Simulation summary

Q: What does WC give for Ca2Ru2BC (P4mm) (remark: doubtful: it includes the strain energy of another functional's geometry)?
A: The energy of mixing from CaRuB and CaRuC in the P4/nmm structure is -4.403 meV/atom.